compound & symmetry & system & theory & remark & result \\
\hline
Ca$_2$Ni$_4$InSb$_3$ & P$\bar{4}$m2 & neutral Ca-site vacancy (V$_{Ca}$), 30-atom cell & r²SCAN & - & avg. 1NN radial relaxation around the defect (+ outward, − inward) -0.007 Å; largest atomic shift in the host crystal 0.066 Å \\
scheelite-type zirconium germanate & - & Mn at the Ge position (Mn$_{Ge}$), 12.5% Mn & PBEsol & - & net μ$_{spin}$ per cell 3 μB; maximum local spin moment 2.364 μB \\
VMo$_4$GeSi$_2$ & I4/mcm & - & PBEsol+DMFT & - & largest long-lived d-shell local moment in the paramagnetic state 0.192 μB; largest instantaneous d-shell moment m$_{inst}$ 1.850 μB; mass enhancement m*/m 1.151 \\
Ga$_6$AlP$_2$As$_5$ & Cm & - & LDA & - & calculated largest spacing between adjacent energy levels near the Fermi level 0.834 eV; calculated energy of the lowest unoccupied state relative to the highest occupied state 0.834 eV \\
Ba$_2$Mg$_4$Sn$_3$Sb & P$\bar{4}$m2 & Si at the Sb position (Si$_{Sb}$), 1 in 4 & HSE06 & doubtful & density of states within about 0.4 eV of the Fermi energy 0.214 states/eV per atom \\
HoTl$_3$ & Pm$\bar{3}$m & (111) surface plane, 5.4 Å film & r²SCAN & doubtful & density of states within about 0.2 eV of the Fermi energy 1.216 states/eV per atom; DOS spin polarization near E$_F$ -42.66 % \\
NbMn$_8$Ru$_3$ & P3m1 & - & r²SCAN & - & density of states within about 0.4 eV of the Fermi energy 1.063 states/eV per atom \\
CdI2-type nickel dioxide & - & Cd at the Ni position (Cd$_{Ni}$), 11.1% Cd & r²SCAN+D3(BJ) & - & lattice constant a 2.833 Å; length of lattice vector c 4.368 Å; avg. dopant–NN distance (6 neighbors) 2.103 Å; ΔV$_{atom}$/V$_{atom}$ 3.743 % \\